{"compound": "tetragonal Cs2O4Pu", "space_group": "I4/mmm, No. 139", "method": "DFT-r2SCAN", "net moment [μB/atom]": 0.00}
{"compound": "tetragonal In4PdRh2", "space_group": "I4/mmm, No. 139", "method": "DFT-r2SCAN", "volume [Å³/atom]": 18.7}
{"compound": "tetragonal Ba6CaMg", "space_group": "I4/mmm, No. 139", "method": "DFT-r2SCAN", "net moment [μB/atom]": 0.00}
{"compound": "BaFe3(CO3)4", "space_group": "R3", "method": "r2SCAN+U", "mean Bader basin volume (Ba) [Å³]": 21.9, "mean Bader basin volume (Fe) [Å³]": 10.0, "mean Bader basin volume (C) [Å³]": 3.1, "mean Bader basin volume (O) [Å³]": 13.5}
{"compound": "trigonal Fe3NbO14Si2Sr3", "space_group": "P321, No. 150", "method": "r2SCAN+U", "field gradient Vzz (Nb) [×10²¹ V/m²]": -5.14, "field gradient's asymmetry (Nb)": 0.00, "quadrupole coupling size (Nb) [MHz]": 39.7, "highest NQR line (Nb) [MHz]": 6.62, "field gradient Vzz (Si) [×10²¹ V/m²]": -2.78, "field gradient's asymmetry (Si)": 0.01}
{"compound": "triclinic Bi2Cl8Te7", "space_group": "P-1, No. 2", "method": "r2SCAN+rVV10", "elastic constant (C11) [GPa]": 44.6, "elastic constant (C12) [GPa]": 16.8, "elastic constant (C13) [GPa]": 13.0, "elastic constant (C22) [GPa]": 39.2, "elastic constant (C23) [GPa]": 14.3, "elastic constant (C33) [GPa]": 34.7}
{"compound": "monoclinic CrPu2Rb3Se6", "space_group": "C2/m, No. 12", "method": "r2SCAN+rVV10", "hole mass (along b) [m_e]": 0.38, "hole mass (at 4° from a) [m_e]": 0.82, "hole mass (at 4° from the normal to the ab plane) [m_e]": 14}
{"compound": "orthorhombic BaCa2O5Pd", "space_group": "Immm, No. 71", "method": "DFT-r2SCAN", "elastic constant (C11) [GPa]": 298, "elastic constant (C12) [GPa]": 38.3, "elastic constant (C13) [GPa]": 66.2, "elastic constant (C22) [GPa]": 235, "elastic constant (C23) [GPa]": 74.2, "elastic constant (C33) [GPa]": 239}
{"compound": "trigonal NiS6Ti3", "space_group": "P-31c, No. 163", "method": "DFT-r2SCAN", "shear modulus [GPa]": 51.7, "Young's modulus [GPa]": 124, "Poisson ratio": 0.20, "density [g/cm³]": 3.82, "hydrostatic bulk modulus [GPa]": 68.2, "universal anisotropy index": 0.34}
{"compound": "Sc4Mo2Si3C3", "space_group": "C2/c", "method": "DFT-r2SCAN", "mean Bader charge (Sc) [e]": 1.61, "mean Bader charge (Mo) [e]": 0.93, "mean Bader charge (Si) [e]": -0.96, "mean Bader charge (C) [e]": -1.81}
{"compound": "orthorhombic AlRh3Sc2", "space_group": "Cmmm, No. 65", "method": "DFT-r2SCAN", "plasma frequency [eV]": 2.29, "rms Fermi velocity [×10⁵ m/s]": 4.40, "resistivity times mean free path [×10⁻¹⁶ Ω m²]": 45.4, "lowest plasma frequency [eV]": 2.22, "highest plasma frequency [eV]": 2.36, "resistivity times mean free path along best axis [×10⁻¹⁶ Ω m²]": 43.5}
{"compound": "rhombohedral Au2LaMg2Sn2", "space_group": "R-3m, No. 166", "method": "DFT-r2SCAN", "states at the Fermi level [per eV per atom]": 0.28}